DFT results

compound & case & functional & remark & result \\
\hline
amorphous In-Ga-Zn-O (In:Ga:Zn = 5:1:3) & In atom (with a share of the trapped electrons; neighbours O at 2.07, 2.17, 2.21 and 2.23 Å; nearest metal Zn at 3.04 Å; 1.83 Å from the defect) at an O vacancy with one H 3.8 Å away (charge -1; as H on metal; the missing O was bonded to 1 Ga and 2 Zn; the metals nearest to the vacant site are In at 1.6 Å, In at 1.8 Å, Zn at 1.9 Å, Zn at 3.5 Å and In at 3.6 Å) & HSE06 ΔSCF on r2SCAN geometries & not checked against measurements; a learned potential made the glass; it may ionize in a larger cell; metals trap two of the electrons, and in HSE06 such forms are almost never as stable as charge +1; without the cell's charged background, about 0.2 eV higher per unit of positive charge & core-level In 3d binding-energy shift (relative to its element's mean in the defect-free film) -0.59 eV \\
amorphous In-Ga-Zn-O (In:Ga:Zn = 4:1:1) & In atom (with a share of the trapped electrons; neighbours O at 2.12, 2.32, 2.41, 2.41, 2.53 and 2.64 Å; nearest metal In at 2.87 Å; 2.83 Å from the defect) at interstitial H (charge -1; as a hydroxyl; nearest metals In at 2.5 Å, In at 2.5 Å, Zn at 2.5 Å, In at 2.8 Å and In at 3.0 Å) & r2SCAN ΔSCF & not checked against measurements; a learned potential made the glass; metals trap two of the electrons, and in HSE06 such forms are almost never as stable as charge +1; includes a lasting rearrangement of the glass; without the cell's charged background, about 0.2 eV higher per unit of positive charge & core-level In 3d binding-energy shift (relative to its element's mean in the defect-free film) 0.09 eV \\
amorphous In-Ga-O with In:Ga = 1:2 & In atom (neighbours O at 2.06, 2.11, 2.13, 2.15 and 2.22 Å; nearest metal Ga at 2.99 Å), quenched structure 5, no defects & HSE06 ΔSCF on r2SCAN geometries & not checked against measurements; a learned potential made the glass & core-level In 3d binding-energy shift (relative to its element's mean in the defect-free film) 0.25 eV \\
amorphous In-Zn oxide (In:Zn = 2:1) & In atom (with a share of the trapped electrons; neighbours O at 2.15, 2.17, 2.35 and 2.47 Å; nearest metal Zn at 2.82 Å; 6.72 Å from the defect) at interstitial H (charge -1; as a hydroxyl; nearest metals Zn at 2.5 Å, In at 2.5 Å, Zn at 2.5 Å, In at 2.9 Å and Zn at 3.1 Å) & r2SCAN ΔSCF & not checked against measurements; a learned potential made the glass; it may ionize in a larger cell; metals trap two of the electrons, and in HSE06 such forms are almost never as stable as charge +1; without the cell's charged background, about 0.2 eV higher per unit of positive charge & core-level In 3d binding-energy shift (relative to its element's mean in the defect-free film) -0.68 eV \\
amorphous In-Ga-O with In:Ga = 3:1 & In atom (neighbours O at 2.05, 2.06, 2.11 and 2.23 Å; H at 2.10 Å; nearest metal In at 3.30 Å; 2.1 Å from the defect) at an O vacancy holding two H (charge +2; as one H on metal and a hydroxyl; the missing O was bonded to 4 In; nearest metals In at 2.2 Å, In at 2.2 Å, In at 2.2 Å, In at 2.7 Å and In at 3.8 Å) & r2SCAN ΔSCF & not checked against measurements; a learned potential made the glass; without the cell's charged background, about 0.2 eV higher per unit of positive charge & core-level In 3d binding-energy shift (relative to its element's mean in the defect-free film) 0.58 eV \\
amorphous In-Ga-Zn-O (In:Ga:Zn = 1:1:2) & In atom (neighbours O at 2.07, 2.12, 2.15, 2.22, 2.26 and 2.52 Å; nearest metal Zn at 3.12 Å), quenched structure 8, no defects & LAK ΔSCF on r2SCAN geometries & not checked against measurements; a learned potential made the glass & core-level In 3d binding-energy shift (relative to its element's mean in the defect-free film) -0.05 eV \\
amorphous In-Zn-O with In:Zn = 5:1 & In atom (neighbours O at 2.11, 2.11, 2.17 and 2.22 Å; H at 1.77 Å; nearest metal Zn at 3.18 Å; 1.77 Å from the defect) at an O vacancy holding one H (charge -1; as H on metal; the missing O was bonded to 3 In; nearest metals In at 1.9 Å, In at 2.0 Å, In at 3.4 Å, In at 3.5 Å and Zn at 3.5 Å) & LAK ΔSCF on r2SCAN geometries & not checked against measurements; a learned potential made the glass; it may ionize in a larger cell; metals trap two of the electrons, and in HSE06 such forms are almost never as stable as charge +1; without the cell's charged background, about 0.2 eV higher per unit of positive charge & core-level In 3d binding-energy shift (relative to its element's mean in the defect-free film) 0.11 eV \\
amorphous In-Ga-Zn-O (In:Ga:Zn = 3:2:1) & In atom (neighbours O at 2.05, 2.06, 2.15, 2.18 and 2.28 Å; nearest metal Ga at 2.86 Å; 2.43 Å from the defect) at an O vacancy (charge +2; the missing O was bonded to 4 In; nearest metals In at 2.3 Å, In at 2.4 Å, In at 2.6 Å, In at 2.7 Å and Ga at 3.3 Å) & HSE06 ΔSCF on r2SCAN geometries & not checked against measurements; a learned potential made the glass; the structure isn't a minimum in HSE06; without the cell's charged background, about 0.2 eV higher per unit of positive charge & core-level In 3d binding-energy shift (relative to its element's mean in the defect-free film) 0.59 eV \\
amorphous In-Ga oxide (In:Ga = 1:5) & In atom (with a share of the trapped electrons; neighbours O at 2.14, 2.22, 2.23 and 2.31 Å; nearest metal Ga at 2.74 Å; 2.18 Å from the defect) at an O vacancy (charge 0; the missing O was bonded to 1 In and 2 Ga; nearest metals Ga at 1.6 Å, Ga at 2.1 Å, In at 2.2 Å, Ga at 3.0 Å and Ga at 3.3 Å) & LAK ΔSCF on r2SCAN geometries & not checked against measurements; a learned potential made the glass & core-level In 3d binding-energy shift (relative to its element's mean in the defect-free film) -0.23 eV \\
amorphous InGaZnO₄ capped with amorphous HfO₂ & In atom (bonded to 5 O at 2.03 to 2.29 Å; 2.7 Å from the defect's centre; 1.3 Å into the amorphous InGaZnO4 from the interface) at an O vacancy (charge +2; 2.4 Å into the amorphous InGaZnO4 from the interface) in a stack & r2SCAN ΔSCF on HSE06 geometries & atoms' shifts narrowly missed their lab check; one small model of the interface; includes a wider rearrangement of the stack; atoms move off their sites & core-level In 3d binding-energy shift (relative to the mean line inside the amorphous InGaZnO4 without the defect) 0.28 eV \\
amorphous InGaZnO₄ capped with amorphous SiO₂ & In atom (bonded to 5 O at 2.02 to 2.15 Å; 4.2 Å from the defect's centre; 4.7 Å into the amorphous InGaZnO4 from the interface) at interstitial O (charge +1; spin moment 1 μB; 2.7 Å into the amorphous InGaZnO4 from the interface) in a stack & HSE06 ΔSCF & atoms' shifts narrowly missed their lab check; one small model of the interface; the mean of any spin-split line; includes a wider rearrangement of the stack & core-level In 3d binding-energy shift (relative to the mean line inside the amorphous InGaZnO4 without the defect) 0.04 eV \\
amorphous In-Ga-Zn-O (In:Ga:Zn = 10:1:1) & In atom (neighbours O at 2.11, 2.16, 2.18 and 2.22 Å; H at 1.76 Å; nearest metal In at 3.09 Å; 1.76 Å from the defect) at an O vacancy with one H 2.3 Å away (charge -1; as H on metal; the missing O was bonded to 3 In; the metals nearest to the vacant site are In at 1.5 Å, In at 1.9 Å, In at 2.3 Å, In at 3.1 Å and In at 3.5 Å) & LAK ΔSCF on r2SCAN geometries & not checked against measurements; a learned potential made the glass; it may ionize in a larger cell; metals trap two of the electrons, and in HSE06 such forms are almost never as stable as charge +1; without the cell's charged background, about 0.2 eV higher per unit of positive charge & core-level In 3d binding-energy shift (relative to its element's mean in the defect-free film) -0.19 eV \\